Calculated properties

We ran LC-ωPBE-D3(BJ)/SMD//B3LYP-D4 on the aqueous cleavage of the Ge-Sn bond of GeF3-SnH3 (a cluster model of GeSn) by F⁻ (3 further explicit waters, etchant at 1 mol/L, associative path) (remark: this method missed its lab check; no saddle was found, so a constrained structure stands in for it; in ωB97M-V/SMD it lies below a neighboring minimum, so is no barrier from that side) and found that its Gibbs free energy change at 25 °C from the separated reactants to transition state 1 (Ge-F bond-forming step) is 36.8 kJ mol⁻¹.